DFT results

W2Si in I4/mcm by r²SCAN → modulus of rigidity (G) 145 GPa, Young's modulus 375 GPa
Ag₃Ni₂O₄ in P6₃/mmc, #194 by r²SCAN → D_calc 8.03 g cm⁻³, formation energy with respect to competing phases 24 meV atom⁻¹, atomization energy per atom 3.95 eV atom⁻¹, DOS at the Fermi level 0.43 per eV per atom
Sr₄Mn₇As₆Se₂ in Cm, #8 by r2SCAN+rVV10 → volume per atom 24.0 Å3/atom
Ca₃LaSbTe₃ in P4₂/mcm, #132 by HSE → calculated VBM–CBM gap 0.78 eV
AgUF₆ in P4₂/mcm, #132 by r2SCAN+U → total magnetic moment per atom 0.00 μB/atom
MgOs₂Si in P4/mmm, #123 by GGA-PBE → calculated VBM–CBM gap 0.00 eV
TcF₄ in Fdd2, #43 by r²SCAN → maximum local magnetic moment 1.53 μ_B, saturation magnetisation μ_0M_s 0.00 T, energetic preference for ferromagnetism over the lowest-lying alternative ordering -33 meV per magnetic atom
KMn3O4 in I-4 by HSE → formation energy -1.72 eV atom⁻¹
MnMo₂O₄ in Fd3̄m, #227 by r2SCAN+U+rVV10 → maximum local magnetic moment 4.06 μ_B, saturation magnetisation μ_0M_s 0.00 T, energetic preference for ferromagnetism over the lowest-lying alternative ordering -143.7 meV per magnetic atom
Co3Ni2Zn in P4/mmm by r²SCAN → formation energy -0.06 eV atom⁻¹
MoAs3 in P21/m by r²SCAN → volume per atom 19.5 Å3/atom
Sc₂P in R3̄m, #166 by r²SCAN → formation energy -1.07 eV atom⁻¹
Y2TaReN6 in R3 by r²SCAN → formation energy -1.17 eV atom⁻¹
Na5Ag2F8 in Immm by r²SCAN → D_calc 3.97 g cm⁻³, atomization energy per atom 3.58 eV atom⁻¹, DOS at the Fermi level 0.06 per eV per atom
RaBa₂Mn₂O₈ in R3̄m, #166 by r²SCAN → total magnetic moment per atom 0.00 μB/atom
tetragonal TlSe by HSE → total magnetic moment per atom 0.00 μB/atom
half-Heusler LiMgSb by HSEsol → formation energy -0.68 eV atom⁻¹
B2H5Cl in P21 by r2SCAN+rVV10 → volume per atom 12.3 Å3/atom
BaCaZr₂O₆ in Cmcm, #63 by r²SCAN → volume per atom 14.0 Å3/atom
LaCoO₃ in P1̄, #2 by PBEsol+U → ion-clamped dielectric constant 9.29, lowest optical phonon frequency at Γ 77 1/cm, highest optical phonon frequency for q → 0 including the nonanalytic term 672 1/cm
NaRh₂GeAs in Pnma, #62 by GGA-PBEsol → formation energy -0.53 eV atom⁻¹
MnPO₄ in P2₁/c, #14 by r2SCAN+U+rVV10 → maximum local magnetic moment 3.31 μ_B, saturation magnetisation μ_0M_s 0.70 T, energetic preference for ferromagnetism over the lowest-lying alternative ordering 4 meV per magnetic atom
Cs2NaFe3O6 in C2 by r²SCAN → total magnetic moment per atom 0.00 μB/atom
Hf₂Ge₂TeSe in P4/nmm, #129 by r²SCAN → D_calc 9.15 g cm⁻³, formation energy with respect to competing phases 22 meV atom⁻¹, atomization energy per atom 5.09 eV atom⁻¹, DOS at the Fermi level 0.16 per eV per atom